r2SCAN+D3(BJ) predicts that ScBiSe2Cl2 (Cm) has an average electron effective mass of 0.76 mₑ.
GGA-PBEsol predicts that orthorhombic K2NaIBr2 (Immm) has an average electron effective mass of 0.34 mₑ.
r²SCAN gives tetragonal RbCl2F (P4/mmm) an average electron effective mass of 0.54 mₑ.
r²SCAN predicts that rhombohedral ordered ZnSe0.4Te0.6 (R3m) has an average electron effective mass of 0.13 mₑ.
GGA-PBEsol gives tetragonal Ba2HfS2Se2 (I4/mmm) (remark: doubtful) an average electron effective mass of 0.24 mₑ.
GGA-PBEsol predicts that cubic MgTiIrIn (F-43m) has an average electron effective mass of 1.96 mₑ.
GGA-PBEsol predicts that orthorhombic In2Al2As3Sb (Pmm2) has an average electron effective mass of 0.04 mₑ.
N12 predicts that monoclinic RbVBr6 (C2/m) (remark: doubtful) has an average electron effective mass of 2.25 mₑ.
HLE16 gives GaAl4Sb5 (I-4m2) an average electron effective mass of 0.07 mₑ.
DFT-LDA predicts that cubic CsO4Br (F-43m) has an average electron effective mass of 0.58 mₑ.
DFT-LDA predicts that monoclinic KLiCdS2 (P2/c) has an average electron effective mass of 0.26 mₑ.
N12 gives rhombohedral Ir4Sb3AsSe4 (R3) an average electron effective mass of 0.34 mₑ.
TASK predicts that rhombohedral Ba2CdTeO6 (R-3) has an average electron effective mass of 0.30 mₑ.
DFT-LDA gives Na3LiBr4 (Pm-3m) an average electron effective mass of 0.30 mₑ.
SCAN predicts that tetragonal NaCuC2 (P4/mmm) has an average electron effective mass of 0.34 mₑ.
vdW-DF2 predicts that monoclinic CaY2S3O (Cm) has an average electron effective mass of 1.05 mₑ.
GGA-PBEsol gives monoclinic Ba2SrZnS4 (P2/m) an average electron effective mass of 0.22 mₑ.
r²SCAN gives Cd4SnTe5 (Imm2) an average electron effective mass of 0.53 mₑ.
HSE gives hexagonal MgWN2 (P63mc) an average electron effective mass of 0.46 mₑ.
r2SCAN+rVV10 predicts that monoclinic Sn3O2I2 (C2/m) has an average electron effective mass of 0.32 mₑ.
r²SCAN gives triclinic LiRuCl6 (P-1) (remark: doubtful) an average electron effective mass of 1.34 mₑ.
HSE predicts that KAuGe2 (P4/mmm) has an average electron effective mass of 0.42 mₑ.
r²SCAN predicts that trigonal Mg2GeO4 (P-3m1) has an average electron effective mass of 0.40 mₑ.
mTASK gives tetragonal TiSiC2 (P-4m2) an average electron effective mass of 0.44 mₑ.
SCAN+rVV10 predicts that LuInTa2O8 (Cm) (remark: doubtful) has an average electron effective mass of 1.33 mₑ.
DFT-LDA gives orthorhombic Li2PbSe3 (Imm2) an average electron effective mass of 0.25 mₑ.
r²SCAN predicts that monoclinic ScInW2N6 (Pm) (remark: doubtful) has an average electron effective mass of 1.03 mₑ.
r2SCAN+D3(BJ)-ATM predicts that monoclinic LuScNb2O8 (Cm) has an average electron effective mass of 1.09 mₑ.
HSE gives Al5PAsSb3 (R3m) an average electron effective mass of 0.16 mₑ.
r2SCAN+D3(BJ) gives LaHTeSe (Pm) an average electron effective mass of 1.16 mₑ.
EV93 gives orthorhombic SrCaMgPAs (Cmc21) an average electron effective mass of 0.37 mₑ.
r2SCAN-L gives Na2CdSiSe4 (I-4) an average electron effective mass of 0.27 mₑ.